Computed values

- reaction IrF* → Ir* + F* on Ir(111) precovered with 3.9 CO per nm², 1.03 nm² cell: rev-vdW-DF2 iridium-fluorine distance in the activated complex (bond being broken) 2.21 Å, imaginary frequency of the transition state (magnitude, rigid slab) 6 cm^-1, net adsorbate charge at the transition state from Bader analysis -0.39 e, zero-point energy correction to the forward activation energy -0.02 eV
- gaseous SnCl2(OiPr)⁻, singlet, anion of: dichloro(isopropoxo)tin: ωB97X-D3(BJ) Hirshfeld charge q(Sn) 0.22 e, Hirshfeld atomic charge of each Cl -0.39 e, Hirshfeld (stockholder) charge of the isopropoxy moiety -0.44 e